Simulation summary

Compound; Case; Theory; Result
the third transition state in the aqueous cleavage of the Ge-Cl bond of Ge(OH)3-Cl by acid hydrolysis with H3O⁺; "3 further explicit waters, etchant at 1 mol/L, associative path; at this point: Ge-Cl breaks"; ωB97M-V/SMD//B3LYP-D4; "WBI(Ge–Cl_leaving) 0.25; net atomic charge of the germanium centre from intrinsic atomic orbitals 1.72 e; IAO partial charge of the leaving chlorine atom -0.73 e"
first intermediate in the aqueous cleavage of the Ge-Cl bond of Ge(OH)3-Cl by HF; "3 further explicit waters, etchant at 1 mol/L, associative path; at this point: adduct"; ωB97M-V/SMD//B3LYP-D4; "WBI(Ge–Cl_leaving) 0.57; net atomic charge of the germanium centre from intrinsic atomic orbitals 1.66 e; IAO partial charge of the leaving chlorine atom -0.54 e; Ge–F Wiberg index for the newly created bond 0.48"
second intermediate in the aqueous cleavage of the Ge-Cl bond of Ge(OH)3-Cl by OH⁻; "3 further explicit waters, etchant at 1 mol/L, associative path; at this point: adduct"; ωB97M-V/SMD//B3LYP-D4; "WBI(Ge–Cl_leaving) 0.59; net atomic charge of the germanium centre from intrinsic atomic orbitals 1.60 e; IAO partial charge of the leaving chlorine atom -0.53 e"
second intermediate in the aqueous cleavage of the Ge-Cl bond of Ge(OH)3-Cl by water; "3 further explicit waters, in pure water, associative path; at this point: adduct"; ωB97M-V/SMD//B3LYP-D4; "WBI(Ge–Cl_leaving) 0.47; net atomic charge of the germanium centre from intrinsic atomic orbitals 1.64 e; IAO partial charge of the leaving chlorine atom -0.60 e"